[r2SCAN+rVV10] BeGeSb2 (I-42d): atomic volume = 25.1 Å³/atom
[r2SCANh] Al2BiSe4 (P4/nnc): atomic volume = 27.8 Å³/atom
[r2SCAN meta-GGA] LuLi3Cl6 (C2): atomic volume = 21.7 Å³/atom
[r2SCAN meta-GGA] Ag2CuAsS4 (I-4): atomic volume = 21.0 Å³/atom